Computed values

Calculations on AgCuHgSiS4 [I-4, no. 82] with r2SCAN shifted to the HSE06 gap yield a theoretical absorption threshold measured from the band-gap energy of 0.03 eV, a direct absorption onset at α = 10 μm⁻¹ of 2.49 eV, a direct-transition absorption coefficient α(589 nm) of 5.1 per μm and a theoretical maximum power conversion efficiency of a 0.5 μm thick solar cell from direct absorption of 30.5 %.
Calculations on K2Er4Cu4S9 [C2/m, no. 12] with r2SCAN shifted to the HSE06 gap (remark: 4f levels left out) yield a theoretical absorption threshold measured from the band-gap energy of 1.09 eV, a direct absorption onset at α = 10 μm⁻¹ of 3.42 eV, a direct-transition absorption coefficient α(589 nm) of 0.00 per μm and a theoretical maximum power conversion efficiency of a 0.5 μm thick solar cell from direct absorption of 8.0 %.
With r2SCAN+rVV10 shifted to the HSE06 gap, we obtain for AlAsSe4 [C2/c, no. 15] a theoretical absorption threshold measured from the band-gap energy of 0.33 eV, a direct absorption onset at α = 10 μm⁻¹ of 2.41 eV, a direct-transition absorption coefficient α(589 nm) of 2.0 per μm and a theoretical maximum power conversion efficiency of a 0.5 μm thick solar cell from direct absorption of 20.8 %.
With r2SCAN+rVV10 shifted to the HSE06 gap, we obtain for Lu2GeI2 [R-3m] a theoretical absorption threshold measured from the band-gap energy of 0.58 eV, a direct absorption onset at α = 10 μm⁻¹ of 1.16 eV, a direct-transition absorption coefficient α(589 nm) of 24 per μm and a theoretical maximum power conversion efficiency of a 0.5 μm thick solar cell from direct absorption of 11.0 %.
With r2SCAN+rVV10 shifted to the HSE06 gap, we obtain for RbKHg2Br6 [R3, no. 146] a theoretical absorption threshold measured from the band-gap energy of 0.88 eV, a direct absorption onset at α = 10 μm⁻¹ of 2.25 eV, a direct-transition absorption coefficient α(589 nm) of 7.9 per μm and a theoretical maximum power conversion efficiency of a 0.5 μm thick solar cell from direct absorption of 10.7 %.
Calculations on Ga2Po5 [I4/m, no. 87] with r2SCAN+rVV10 shifted to the HSE06 gap yield a theoretical absorption threshold measured from the band-gap energy of 0.03 eV, a direct absorption onset at α = 10 μm⁻¹ of 1.59 eV, a direct-transition absorption coefficient α(589 nm) of 62 per μm and a theoretical maximum power conversion efficiency of a 0.5 μm thick solar cell from direct absorption of 30.0 %.
With r2SCAN shifted to the HSE06 gap, we obtain for CaLa2NbO6 [R-3] a theoretical absorption threshold measured from the band-gap energy of 0.33 eV, a direct absorption onset at α = 10 μm⁻¹ of 2.13 eV, a direct-transition absorption coefficient α(589 nm) of 4.2 per μm and a theoretical maximum power conversion efficiency of a 0.5 μm thick solar cell from direct absorption of 10.1 %.
With r2SCAN+rVV10 shifted to the HSE06 gap, we obtain for Cs2Pd3Se4 [Fmmm, no. 69] a theoretical absorption threshold measured from the band-gap energy of 0.27 eV, a direct absorption onset at α = 10 μm⁻¹ of 2.40 eV, a direct-transition absorption coefficient α(589 nm) of 3.5 per μm and a theoretical maximum power conversion efficiency of a 0.5 μm thick solar cell from direct absorption of 17.5 %.
Calculations on Ag2BAsS4 [Pmn21, no. 31] with r2SCAN shifted to the HSE06 gap yield a theoretical absorption threshold measured from the band-gap energy of 0.10 eV, a direct absorption onset at α = 10 μm⁻¹ of 2.44 eV, a direct-transition absorption coefficient α(589 nm) of 2.5 per μm and a theoretical maximum power conversion efficiency of a 0.5 μm thick solar cell from direct absorption of 19.9 %.
Calculations on Ac3ScP2N6 [P-3m1, no. 164] with r2SCAN shifted to the HSE06 gap yield a theoretical absorption threshold measured from the band-gap energy of 0.22 eV, a direct absorption onset at α = 10 μm⁻¹ of 2.91 eV, a direct-transition absorption coefficient α(589 nm) of 1.0 per μm and a theoretical maximum power conversion efficiency of a 0.5 μm thick solar cell from direct absorption of 18.0 %.
Calculations on C10H10O3 [P-1, no. 2] with r2SCAN+rVV10 shifted to the HSE06 gap yield a theoretical absorption threshold measured from the band-gap energy of 0.16 eV, a direct absorption onset at α = 10 μm⁻¹ of 3.26 eV, a direct-transition absorption coefficient α(589 nm) of 0.00 per μm and a theoretical maximum power conversion efficiency of a 0.5 μm thick solar cell from direct absorption of 2.6 %.
Calculations on AgScNpSe4 [Imma] with r2SCAN+rVV10 shifted to the HSE06 gap yield a theoretical absorption threshold measured from the band-gap energy of 0.18 eV, a direct absorption onset at α = 10 μm⁻¹ of 2.36 eV, a direct-transition absorption coefficient α(589 nm) of 2.9 per μm and a theoretical maximum power conversion efficiency of a 0.5 μm thick solar cell from direct absorption of 21.0 %.